DFT results

According to r2SCAN + one-dimensional multiphonon theory with HSE06 coupling, interstitial hydrogen adjacent to silicon-site germanium in 4H-SiC (on the quasi-cubic site of Si, net spin 1 μB at charge 0 and 0 μB at charge -1) (remark: one charge is never the lowest (negative U); the pair isn't bound at some charges; from an extrapolated curve; other routes probably dominate; such values missed their lab check badly, and real capture can be far faster) has a direct multiphonon-emission cross section for valence-band hole capture at 300 K, q = -1 of 1e-16 cm².
According to HSE06 + one-dimensional multiphonon theory, a vacant gallium site adjacent to oxygen-site sulfur in monoclinic Ga₂O₃ (on the Ga site with 4 O neighbours at a mean 1.84 Å and the O site with 3 Ga neighbours at a mean 1.87 Å, net spin 1 μB at charge 0 and 0 μB at charge -1) (remark: the same atoms are lower as another defect; the host also self-traps holes; other routes probably dominate; such values missed their lab check badly, and real capture can be far faster) has a direct multiphonon-emission cross section for valence-band hole capture at 300 K, q = -1 of 8.5e-22 cm², a direct multiphonon-emission cross section for valence-band hole capture at 150 K, q = -1 of 1.6e-22 cm², a direct multiphonon-emission cross section for valence-band hole capture at 450 K, q = -1 of 6.9e-21 cm², a C_p (300 K, direct multiphonon capture, defect charge q = -1 before capture) of 5.2e-15 cm³/s and an apparent activation energy E_σ for hole capture at charge -1, from the cross-section near 300 K of 0.11 eV.
At the r2SCAN + one-dimensional multiphonon theory with HSE06 coupling level, gallium-site zinc adjacent to gallium-site beryllium in wurtzite GaN (net spin 1 μB at charge +1 and 0 μB at charge 0) (remark: one charge is never the lowest (negative U); other routes probably dominate; such values missed their lab check badly, and real capture can be far faster) shows a σ_n(T = 300 K) for direct multiphonon capture of an electron at a defect of charge +1 of 9.4e-19 cm².
At the HSE06 + one-dimensional multiphonon theory level, interstitial hydrogen in MgO (Fm3̄m) (net spin 0 μB at charge +1 and 1 μB at charge 0) (remark: one charge is never the lowest (negative U); one vibration describes it poorly; from an extrapolated curve; other routes probably dominate; such values missed their lab check badly, and real capture can be far faster) shows a σ_n(T = 300 K) for direct multiphonon capture of an electron at a defect of charge +1 of 2.7e-19 cm², a σ_n(T = 150 K) for direct multiphonon capture of an electron at a defect of charge +1 of 1.3e-19 cm², a σ_n(T = 450 K) for direct multiphonon capture of an electron at a defect of charge +1 of 3e-18 cm², a nonradiative electron capture coefficient at 300 K, direct multiphonon emission, for a center initially in charge state +1 of 5.2e-12 cm³/s and an E_σ for electron capture near 300 K, initial charge state q = +1 of 0.12 eV.
According to r2SCAN + one-dimensional multiphonon theory with HSE06 coupling, hafnium-site scandium in HfZrO₄ (Pc) (net spin 1 μB at charge 0 and 0 μB at charge -1) (remark: the same atoms are lower as another defect; the host also self-traps holes; from an extrapolated curve; such values missed their lab check badly, and real capture can be far faster) has a direct multiphonon-emission cross section for valence-band hole capture at 300 K, q = -1 of 8.5e-16 cm².
According to r2SCAN + one-dimensional multiphonon theory with HSE06 coupling, aluminum-site carbon in 2H-AlN (net spin 1 μB at charge -2 and 0 μB at charge -3, in a metastable form at charge -2) (remark: one charge is never the lowest (negative U); such values missed their lab check badly, and real capture can be far faster) has a σ_n(T = 300 K) for direct multiphonon capture of an electron at a defect of charge -2 of 8.3e-21 cm².
According to DD-r2SCAN + one-dimensional multiphonon theory with HSE06 coupling, a vacant nitrogen site adjacent to silicon-site aluminum in β-Si₃N₄ (on the N site with 3 Si neighbours at a mean 1.73 Å, net spin 1 μB at charge +1 and 0 μB at charge 0) (remark: one charge is never the lowest (negative U); from an extrapolated curve; such values missed their lab check badly, and real capture can be far faster) has a direct multiphonon-emission cross section for valence-band hole capture at 300 K, q = 0 of 4.8e-16 cm².
At the HSE06 + one-dimensional multiphonon theory level, a vacant oxygen site in theta-Al₂O₃ (on the O site with 3 Al neighbours at a mean 1.83 Å, net spin 1 μB at charge +1 and 0 μB at charge 0, in a metastable form at charge 0) (remark: one charge is never the lowest (negative U); such values missed their lab check badly, and real capture can be far faster) shows a direct multiphonon-emission cross section for valence-band hole capture at 300 K, q = 0 of 3.7e-19 cm², a direct multiphonon-emission cross section for valence-band hole capture at 150 K, q = 0 of 1.7e-19 cm², a direct multiphonon-emission cross section for valence-band hole capture at 450 K, q = 0 of 1.2e-18 cm², a C_p (300 K, direct multiphonon capture, defect charge q = 0 before capture) of 1.7e-12 cm³/s and an apparent activation energy E_σ for hole capture at charge 0, from the cross-section near 300 K of 0.06 eV.